Simulation summary

HSE06-D3(BJ)//r²SCAN+rVV10 gives the etch step COF2(g) → COF (on 1 O) + F (on 1 Ge) (COF2 breaking its C-F bond) on bare rutile GeO2(110) (1.07 nm² cell) (remark: not checked against measurements; sensitive to the slab's thickness) a pre-reaction adsorption energy (negative = favorable) of -0.68 eV and a ΔE (separated reactants → product) of -1.50 eV. HSE06-D3(BJ)//r²SCAN+rVV10 gives the ligand transfer F* + Al(C2H5)3 → C2H5* + AlF(C2H5)2, which hands C2H5 to a top Ga atom (originally bonded to 5 F) on GaF3(01-12) at its fivefold site (2.01 nm² slab cell) (remark: not checked against measurements) a pre-reaction adsorption energy, negative for a bound state of -2.65 eV, an energy change of reaction, separated reactants to products after desorption of -0.62 eV, a reaction energy before product desorption, relative to the separated reactants of -2.54 eV, an energy of the desorbed gaseous product relative to its adsorbed state of 1.92 eV and an energy of reaction from isolated reactants to desorbed products, with the surface in its most stable structure found of -0.75 eV. HSE06-D3(BJ)//r²SCAN+rVV10 predicts that the reaction OH* + tBuOH → OtBu* + H2O (surface group's replacement) on hydroxylated hexagonal La2O3(0001), with 10.0 OH per nm² (1.20 nm² cell) (remark: not checked against measurements) has an adsorption energy prior to reaction, negative for binding of -1.23 eV. ωB97M-V//r²SCAN+rVV10 predicts that the reaction O-H* + InMe2(OiPr) → O-InMe(OiPr)* + CH4 (first ligand exchange) on hydroxylated bixbyite In2O3(111), with 3.4 bridging OH per nm² (1.78 nm² cell) (remark: not checked against measurements) has an adsorption energy prior to reaction, negative for binding of -2.83 eV, an energy change on going from the separated reactants to the separated products of -2.35 eV, a reaction energy ΔE, separated reactants → adsorbed products (before desorption) of -2.57 eV and an energy needed to release the adsorbed product into the gas phase of 0.23 eV. rev-vdW-DF2//r²SCAN+rVV10 predicts that the reaction SnCl2(g) + H* → SnHCl2* (insertion in a surface bond) at a surface Ge atom on Ge(111)-H surface (in-plane supercell area 1.25 nm²) (remark: not checked against measurements) has an adsorption energy prior to reaction, negative for binding of -0.49 eV and a reaction energy ΔE, separated reactants → product of -0.42 eV. RPBE//r²SCAN+rVV10 predicts that the reaction O-H* + TaCl5 → O-TaCl4* + HCl (first ligand exchange) on amorphous HfO2 surface with an OH density of 6.7 nm⁻² (in-plane supercell area 1.19 nm²) (remark: not checked against measurements; one patch of a glass that a learned potential made; other bonds change too) has an adsorption energy prior to reaction, negative for binding of -0.40 eV. rev-vdW-DF2//r²SCAN+rVV10 gives the etch step (*O)SiF3 + F(g) → *O• + SiF4(g) (F• breaking the last Si-O back bond, from the Si side; once the site has reacted with 2 HF) on amorphous SiO2 surface with an F coverage of 4.1 nm⁻² (four-coordinate silicon site, initial bond distances 1.56, 1.57 and 1.57 Å to fluorine and 1.60 Å to oxygen, 1.45 nm² cell) (remark: not checked against measurements; one patch of a glass that a learned potential made; one site of one small amorphous model; the surface is metastable, as it has a lower form) a pre-reaction adsorption energy, negative for a bound state of -0.16 eV, an energy change of reaction, separated reactants to products after desorption of -0.76 eV, a reaction energy before product desorption, relative to the separated reactants of -1.13 eV and an energy of the desorbed gaseous product relative to its adsorbed state of 0.37 eV. rev-vdW-DF2//r²SCAN+rVV10 predicts that the ligand transfer O* + Hacnac → O-H* + acnac* (acnac = 4-iminopent-2-en-2-olate), which hands acnac to a top Y atom (originally bonded to 5 O) on adsorbate-free Y2O3(111) (bixbyite) (1.94 nm² slab cell) (remark: not checked against measurements) has a pre-reaction adsorption energy, negative for a bound state of -1.66 eV. HSE06-D3(BJ)//r²SCAN+rVV10 with a CCSD(T) cluster correction predicts that the etch step (*N)2(*NH)SiCl + H2O(g) → (*N)2SiCl(OH)···*NH2 (H2O adding across the Si-N back bond (to *NH)) on β-Si3N4(0001) with 6.0 Cl and 6.0 NH per nm² (1.50 nm² cell) (remark: not checked against measurements) has a pre-reaction adsorption energy (negative = favorable) of -0.15 eV. RPBE//r²SCAN+rVV10 predicts that the reaction Si-H* + WCl5 → Si-WCl4* + HCl (ligand exchange on a hydrogen-ended surface) on H-terminated Si(100)-(2×1) with one H per dimer atom (A_cell = 1.18 nm²) (remark: not checked against measurements) has an adsorption energy prior to reaction (negative values indicate binding) of 0.49 eV, a final-state energy with the by-product desorbed, referenced to the isolated reactants of 0.80 eV, a ΔE (separated reactants → adsorbed products, before desorption) of 1.40 eV and an energy change on desorption of the product molecule (adsorbed → gas) of -0.60 eV. rev-vdW-DF2//r²SCAN+rVV10 predicts that the reaction Ga(C2H5)3(g) → Ga(C2H5)2* + C2H5* (dissociative adsorption; Ga(C2H5)2 goes to the As atom and C2H5 to the In atom) at two bonded surface atoms (bare In and bare As) on clean InAs (110) (in-plane supercell area 1.57 nm²) (remark: not checked against measurements) has an adsorption energy prior to reaction, negative for binding of -1.09 eV and a reaction energy ΔE, separated reactants → product of -1.12 eV. r²SCAN+rVV10 gives the reaction O-H* + PCl3 → O-PCl2* + HCl (first ligand exchange) on hydroxylated α-Al2O3(0001), with 15.3 bridging OH per nm² (1.37 nm² cell) (remark: not checked against measurements) an adsorption energy prior to reaction (negative values indicate binding) of -0.59 eV, a final-state energy with the by-product desorbed, referenced to the isolated reactants of -0.48 eV, a final-state energy with the by-product desorbed, referenced to the isolated reactants (best site found) of -0.61 eV, a ΔE (separated reactants → adsorbed products, before desorption) of -1.12 eV and an energy change on desorption of the product molecule (adsorbed → gas) of 0.64 eV. ωB97M-V//r²SCAN+rVV10 predicts that the reaction AsH3(g) → AsH2* + H* (dissociative adsorption; AsH2 goes to the Al adatom and H to the N rest atom) at an adatom and the nearest rest atom (bare Al and bare N) on AlN (000-1) surface, 2×2, Al adatoms, otherwise adsorbate-free (in-plane supercell area 1.00 nm²) (remark: not checked against measurements) has an adsorption energy prior to reaction, negative for binding of -0.90 eV and a reaction energy ΔE, separated reactants → product of -3.23 eV. r²SCAN+rVV10 predicts that the ligand transfer F* + Hacac → acac* + HF, which hands acac to a top Zn atom (originally bonded to 5 F) on ZnF2(110) (1.65 nm² slab cell) (remark: not checked against measurements) has a pre-reaction adsorption energy, negative for a bound state of -1.86 eV, a reaction energy before product desorption, relative to the separated reactants of -0.90 eV and an energy of reaction from isolated reactants to desorbed products, with the surface in its most stable structure found of -0.44 eV. rev-vdW-DF2//r²SCAN+rVV10 predicts that the etch step (*C)3Si• + IF5(g) → (*C)3SiF + IF4(g) (the dangling bond taking F from IF5) on hydrogen-terminated 4H-SiC(0001) with one Si-H bond per top-layer Si atom (A_cell = 0.98 nm²) (remark: not checked against measurements; on the hexagonally stacked one of this polytype's two terraces) has a pre-reaction adsorption energy (negative = favorable) of -0.25 eV, a ΣE(isolated products) − ΣE(isolated reactants) of -2.66 eV, an energy of the adsorbed products relative to the separated reactants of -2.99 eV and an energy required to desorb the volatile reaction product of 0.33 eV. RPBE//r²SCAN+rVV10 predicts that the ligand transfer F* + AlCl(CH3)2 → CH3* + AlFCl(CH3), which hands CH3 to a top Zr atom (originally bonded to 5 F and 3 O; already with 2 CH3 in place of as many F) on fluorinated monoclinic ZrO2(-111) surface at a F coverage of 18.0 nm⁻² (1.33 nm² slab cell) (remark: not checked against measurements; the starting surface has a lower form; the surface is metastable, as it has a lower form) has a pre-reaction adsorption energy, negative for a bound state of 0.03 eV.